At the PBEsol level, neutral Al on the La site (AlLa) in La2Ag3GaAl4 (P-4m2) (30-atom supercell, elemental reference states) shows a defect formation enthalpy ΔHf of 3.42 eV.

At the PBEsol level, the (110) surface of Sr3Au2Sn (P4/mmm) (10.7 Å slab) shows a vacuum work function of 2.74 eV.

According to HSE06, the (110) surface of ZrIrPdAl (F-43m) (6.7 Å slab) has a calculated band-gap energy of 0.00 eV.

At the PBEsol level, the (11-20) surface of CdSnS2 (P6_3mc) (6.0 Å slab) shows a calculated minimum direct band gap of 1.631 eV.

At the BEEF-vdW level, the (10-10) surface of ZrNi2Si (P6_3/mmc) (3.4 Å slab) shows a mean density of states in a window of roughly ±0.2 eV centred on EF of 0.787 states/eV per atom.

At the r2SCAN level, Ca substituting for Sc in ScAlO3 perovskite (Pnma) (1 in 8) (remark: doubtful: the moment doesn't fit the electron count, so bands are partly filled on this k-mesh) shows a net spin magnetic moment per cell of 0.585 μB and a maximum local spin moment of 0.082 μB.

According to HSE06, a thin film exposing the (110) face of Au4Si (approximately 8 Å thick, with Cu on the outermost Au sites) has an IP of 4.83 eV.

According to MACE-MPA-0 (machine-learned potential), a substitutional Pb impurity at the Ni site (PbNi) in gamma′-Ni3Al (sublattice concentration 1/24) has a substitution energy E_sub of 2.12 eV.

At the HSE06 level, a substitutional Zn impurity at the Mg site (ZnMg) in Mg2C3 (C2/m) (sublattice concentration 1/24) shows a substitution energy E_sub of 1.52 eV.

At the AM05 level, a neutral native Ca interstitial (Ca_i) in CaBi2ZrO6 (R3) (30-atom supercell, elemental reference states) (remark: doubtful: it includes the strain energy of another functional's geometry) shows a defect formation enthalpy ΔHf of -0.36 eV.

At the PET-OMAD-S+D3(BJ) (machine-learned potential) level, Al4SnSiSe2 (I-4) shows a S-wave velocity of the polycrystalline material of 2.670 km/s and a θD from the mean sound velocity of 307.4 K.

According to PBEsol, BaYIn2 (P4/mmm) has a lowest optical-branch frequency at the BZ center (negative for an imaginary mode) of 70.56 cm-1.

At the PBEsol level, the (001) surface of gamma-LiFeO2 (8.1 Å slab) shows a magnetic moment of 0.88 Bohr magnetons per atom.

According to PBEsol, Hf4Mn2FeCo5 (C2/m) has a ΔEf of -0.37 eV/atom.

According to vdW-DF2, a substitutional Cl impurity at the S site (ClS) (next to 2 Ba and 4 Sr) in BaSr3S4 (Cmmm) (sublattice concentration 1/16) has a calculated maximum gap around the Fermi energy of 2.470 eV and a calculated HOMO-LUMO energy gap ΔEHL of 0.000 eV.

According to r2SCAN, Ag substituting for In in Rh3In3Ga (R-3m) (8.33% Ag) has a unit cell dimension a of 8.738 Å, a c-axis length of 5.544 Å, an average bond length at the dopant site (6 nearest neighbors) of 2.776 Å and an atomic volume change ΔΩ/Ω0 of -0.412 %.

According to rVV10, a substitutional Sc impurity at the Ga site (ScGa) (site 2 of 2) in γ-GaSe (sublattice concentration 1/14) (remark: doubtful: this method may have relaxed the cell to another structure than the given one) has a substitution energy E_sub of -1.08 eV.

At the PET-OMat-S (machine-learned potential) level, the (110) surface of Sc5Si2Te2 (Cmce) (12.9 Å slab) shows a surface energy σ of 1.19 J/m^2.

According to HSE06, Na2Lu2SO3 (C2) (remark: doubtful: the cell's symmetry or starting geometry may have kept it from a lower structure) has an energy of mixing ΔE_mix (reference states: NaLuO2 and NaLuS2, both in space group I41/amd) of 166.3 meV/atom.

At the r2SCAN level, Rb2AgRhCl6 (Fm-3m) shows a unit cell dimension a of 10.04 Å, a volumetric mass density of 3.902 g/cm3, a mean nearest-neighbour (NN) spacing of 2.634 Å and a closest atom–atom distance of 2.368 Å.

At the rSCAN level, the (11-20) surface of Y2Ga2Se (R-3m) (4.1 Å slab) shows a mean density of states in a window of roughly ±0.2 eV centred on EF of 0.565 states/eV per atom.

According to WC, a neutral Pd vacancy in PdCuIn4 (I422) (24-atom cell) (remark: doubtful) has a mean density of states in a window of roughly ±0.4 eV centred on EF of 0.387 states/eV per atom.

At the r2SCAN level, the (110) surface of Sc3HfCu2 (P4/mmm) (6.8 Å slab) shows a mean density of states in a window of roughly ±0.2 eV centred on EF of 1.206 states/eV per atom.

According to PBEsol, neutral Mo on the Ta site (MoTa) (site 3 of 3) in Ta5Mo3 (P4/mmm) (32-atom supercell, Mo-rich conditions) has a defect formation enthalpy ΔHf of -0.33 eV.